crystal, symmetry, case, functional, remark, result
"monoclinic ZrO₂(-111) bearing 2.3 terminal OH, 2.3 bridging OH and 2.3 H₂O per nm² (hydroxylated)", -, "reaction O-H* + TiCl4 → O-TiCl3* + HCl (first ligand exchange), simulation cell of area 1.33 nm²", HSE06-D3(BJ)//r2SCAN+rVV10, other bonds change too, "calculated band gap of the thin slab after the reaction step (surface states included, any gas-phase product removed) 4.54 eV; slab HOMO energy vs. vacuum after reaction (any gas-phase product removed) -8.11 eV; E_LUMO − E_vac of the slab after reaction, with any gaseous byproduct removed -3.57 eV"
amorphous In-Ga-Zn oxide (In:Ga:Zn = 1:2:1), -, "O atom (bonded to 1 In, 2 Ga and 1 Zn; to 2 Ga and 1 Zn without the defect; 2.49 Å from the defect) at interstitial H (charge -1; as H on metal; nearest metals In at 1.7 Å, Ga at 1.8 Å, Ga at 2.5 Å, Zn at 3.1 Å and Ga at 3.4 Å)", LAK on r2SCAN geometries, such values missed their lab check; a learned potential made the glass; usually not the lowest form at this charge; includes a lasting rearrangement of the glass, oxygen-17 quadrupolar coupling C_Q -4.42 MHz
oxidation of the Ga–P bond in the GaP cluster model Ga(OH)₂(H₂O)-PH₂ by Br₂ in aqueous solution, -, "3 additional explicit water molecules, 1 M etchant, stepwise oxidation", LC-ωPBE-D3(BJ)/SMD//B3LYP-D4, "this method missed its lab check; no saddle was found, so a constrained structure stands in for it; includes the metal's uptake of water; the metal may hold too few waters", free energy of the second transition state (Ga–P bond breaking) relative to the isolated reactants at 25 °C -153.8 kJ mol⁻¹
β-Si₃N₄(0001) functionalized with 6.0 NH₂ and 6.0 NH per square nanometer, -, "reaction N-H* + Sn(tBu)(NMe2)3 → N-Sn(tBu)(NMe2)2* + HNMe2 (first ligand exchange), simulation cell of area 1.50 nm²", HSE06-D3(BJ)//r2SCAN+rVV10, -, "calculated thin-slab band gap including surface states before the reaction 4.14 eV; energy of the slab's highest occupied state with respect to vacuum prior to reaction -4.86 eV; position of the initial slab's lowest empty electronic state relative to E_vac -0.73 eV; calculated electronic gap of the thin slab model with its surface states in the TS structure 3.91 eV; calculated band gap of the thin slab after the reaction step (surface states included, any gas-phase product removed) 4.03 eV; slab HOMO energy vs. vacuum after reaction (any gas-phase product removed) -4.85 eV"
gaseous W(PF3)2, -, name: bis(trifluorophosphine)tungsten, G0W0@ωB97X-D3(BJ)//ωB97X-D3(BJ), not checked against measurements, "IE of occupied level 7, numbered from the top with degenerate levels merged 13.7 eV; IE of occupied level 8, numbered from the top with degenerate levels merged 15.2 eV; IE of occupied level 9, numbered from the top with degenerate levels merged 15.6 eV; IE of occupied level 10, numbered from the top with degenerate levels merged 16.7 eV; IE of occupied level 11, numbered from the top with degenerate levels merged 17.6 eV; IE of occupied level 12, numbered from the top with degenerate levels merged 18.3 eV"
"GaAs(100)-(2×2), ending in As dimers with one H each", -, "etch step *AsH + HI(g) → I (on 2 Ga) + *AsH-H (HI splitting its H-I bond), cell area 1.28 nm²", transition-state theory on rev-vdW-DF2//r2SCAN+rVV10, not checked against measurements, "log10 of the rate of passing over the activation barrier in s⁻¹ per available site, gas reactant at 1 Torr, 25 °C -0.4; log10 of the rate of passing over the activation barrier in s⁻¹ per available site, gas reactant at 1 Torr, 250 °C 1.0; log10 of the rate of passing over the activation barrier in s⁻¹ per available site, gas reactant at 1 Torr, 600 °C 1.8; log10(k/s⁻¹) from the adsorbed state at 25 °C 4.4; log10(k/s⁻¹) from the adsorbed state at 250 °C 8.0; log10(k/s⁻¹) from the adsorbed state at 600 °C 9.9"
clean Ir(111), -, "surface Ir atom (bonded to 9 Ir, and to Al of the adsorbate; level with the adsorbate-free surface's top heavy atom; one of 2 alike) beside the adsorbed product of the step AlMe2(OiPr) → AlMe(OiPr)* + Me*, adsorbate coverage of 0.98 per nm²", r2SCAN ΔSCF on r2SCAN+rVV10 geometries, "its lab check passed, but had no case like this; the product may have lower forms", "Ir 4f7/2 core-level binding energy (CLBE, Fermi-level reference, aligned to one measured peak) 60.25 eV; Ir 4f7/2 core-level shift with respect to the substrate line -0.55 eV; initial-state component of the Ir 4f7/2 binding energy shift with respect to the substrate line -0.64 eV; relaxation contribution to the Ir 4f7/2 chemical shift with respect to the substrate peak 0.09 eV"
amorphous In-Ga-Zn oxide (In:Ga:Zn = 5:1:6), -, "O atom (bonded to 2 In and 2 Zn; 3.63 Å from the defect) at an O vacancy holding one H (charge -1; as H on metal; the missing O was bonded to 2 In and 1 Ga; nearest metals Ga at 1.6 Å, In at 1.7 Å, In at 2.4 Å, Zn at 3.3 Å and Zn at 3.7 Å)", DFT (r2SCAN), "such values missed their lab check; a learned potential made the glass; it may ionize in a larger cell; metals trap two of the electrons, and in HSE06 such forms are almost never as stable as charge +1", oxygen-17 quadrupolar coupling C_Q 4.34 MHz; quadrupolar asymmetry parameter η_Q 0.47
RhF6 adsorbed on Rh(111) precovered with 5.0 C2H5 per nm², -, 1.01 nm² cell, r2SCAN+rVV10//rev-vdW-DF2, the same calculation in rev-vdW-DF2 missed its lab check on clean surfaces; the energy of spin polarization is rev-vdW-DF2's; the slab's lower magnetic state isn't used, "E_ads (negative if bound) -5.60 eV; E_ads − E_ads(clean surface), positive if weaker -0.87 eV"
"Ti/o-Hf₀.₅Zr₀.₅O₂/Ti stack in short circuit ((001)-oriented Pca2_1 film, (0001)-oriented metal)", -, "t_FE = 8 cation layers, ordered cations, hcp-Ti strained to the FE lattice, abrupt monodomain model, P vs. cubic fluorite", r2SCAN+rVV10, not checked against measurements; the film became distorted at an interface, out-of-plane polarisation at the film centre normalised to the bulk value 92 %
aqueous-phase Si–N bond scission in the SiCN cluster model Si(CH₃)₃-NHSiH₃ by HF in the presence of H₃PO₄, -, "direct mechanism with no adduct intermediate, 3 additional explicit waters, preformed etchant complex at 1 mol/L", ωB97M-V/SMD//B3LYP-D4, this method missed its lab check; a lower path may exist; ωB97M-V's Si-N barriers are far below those from measured etch rates, "ΔE‡_elec(gas) contribution to ΔG‡ (25 °C) 49.8 kJ mol⁻¹; ΔΔG‡_solv (continuum model, 25 °C) -85.2 kJ mol⁻¹; zero-point vibrational energy (ZPVE) contribution to the Gibbs energy of activation at 25 °C 14.3 kJ mol⁻¹; thermal enthalpy contribution to the Gibbs free energy of activation at 25 °C -1.1 kJ mol⁻¹; −TΔ‡S (25 °C) 56.2 kJ mol⁻¹"
an O vacancy with added S near the interface of amorphous ZrO2 on amorphous Al2O3, -, 0.1 Å into the amorphous Al2O3 from interface 1, HISS, one site in one model; includes a wider rearrangement of the stack; a lower structure may be missing; not checked against measurements, "E_b(S) at constant q = +2 (vs. free S atom, E_b > 0 means bound) 1.20 eV; sulfur binding energy (positive when bound, relative to the free atom) for a midgap Fermi level in amorphous ZrO₂ 1.66 eV"
Au monomer at an A step (square microfacet) on Ag(111), -, -, r2SCAN+rVV10, -, distance to the closest Ag atom at the foot of the step 2.72 Å; net Bader charge at the bottom of the step -0.34 e; magnitude of the Hirshfeld spin moment at the step's foot 0.00 μB
an antiparallel bilayer of CdI2-type ZnBr2 on GaSe in AbbA CbA stacking, -, "sites lettered from the bottom, anions in capitals, strained to a common lattice", optB86b-vdW, not checked against measurements, VBM relative to the vacuum level above -5.862 eV; energy of the conduction band bottom with the top-side vacuum level set to zero -3.965 eV
aqueous reaction in which a water molecule cleaves the B-O bond of B(OH)₂-OSi(OH)₃ (model cluster for borosilicate glass), -, "no further explicit waters, etchant at 1 mol/L, direct path with no adduct", PBE0-D3(BJ)/SMD//B3LYP-D4, this method missed its lab check, "Gibbs free energy of the reactant complex relative to the separated reactants at 25 °C 5.2 kJ mol⁻¹; TS ΔG relative to infinitely separated reactants, B-O bond formation, B-O bond cleavage and H transfer, 25 °C 139.7 kJ mol⁻¹; relative Gibbs energy of the post-reaction complex (25 °C, separated reactants as zero) 3.5 kJ mol⁻¹"
BN, F-43m, "interstitial Br, in the lowest form on its migration path", DFT (r2SCAN), a rival form or path lies close; not checked against measurements, "relaxation volume (charge state -1, electron reservoir at the VBM) 28.9 Å^3; relaxation volume of the defect with charge -1, electron chemical potential at the CBM 28.4 Å^3"